Computed values

[PBE+D3(BJ)] NbGaSe4 [P2/m], -0.8% biaxial strain in the (100) plane: distance from Ga to its farthest first-shell neighbor = 2.743 Å, lattice strain perpendicular to the (100) planes = 0.925 %
[DFT (PBE)] TiHfSnPbO6 [F-43m], at 6 GPa: average volume per atom = 12.8 Å3/atom